DFT results

optPBE-vdW gives TaNbWMo (No. 139) (-1% (001) biaxial strain) an electronic density of states near the Fermi level (within about 0.2 eV) of 0.630 states/eV per atom, an energy relative to the unstrained structure of 4.580 meV atom⁻¹ and an average in-plane stress (tensile positive) of -4.062 GPa.